Computed values

At the DFT (PBEsol) level, Cd4HgS5 in Cm shows an E_form of -0.53 eV/atom.